We ran PBEsol (partly with r2SCAN force constants) + T-matrix and Boltzmann transport on interstitial Ni in C [Fd-3m] (neutral, 1e20 defects/cm³) (remark: the same calculation in r2SCAN missed its lab check; from a small supercell, whose images affect the defect strongly) and found that its mean phonon-defect scattering rate (4 THz) is 260 ns⁻¹, its mean phonon-defect scattering rate (6 THz) is 140 ns⁻¹, its mean phonon-defect scattering rate (8 THz) is 56 ns⁻¹, its mean phonon-defect scattering rate (12 THz) is 88 ns⁻¹, its mean phonon-defect scattering rate (16 THz) is 170 ns⁻¹ and its mean phonon-defect scattering rate (24 THz) is 170 ns⁻¹.
We ran CCSD(T)//ωB97X-D3(BJ) on the gas-phase dissociative electron attachment e⁻ + Ru(allyl)I → RuI + allyl⁻ (remark: not checked against measurements) and found that its thermochemical threshold energy at 0 K is 2.79 eV.
We ran r2SCAN-D4//PBE0-D3(BJ) on the gas-phase reaction SbH2(OEt) → SbH2(OH) + C2H4 (remark: not checked against measurements) and found that its activation enthalpy at 298 K (one step) is 235.5 kJ/mol.
When polar orthorhombic (Pca21) ZrO2 with Ge on 3.12% of the cation sites and Ti on 3.12% of the cation sites (stress-free, one quasi-random Zr30GeTiO64 cell, single domain, axis 1 the long one and 3 along the polarization as counted from fluorite) is calculated with DFT-PBEsol (remark: not checked against measurements), the elastic constant C44 is 75 GPa, the elastic constant C55 is 68 GPa and the elastic constant C66 is 107 GPa.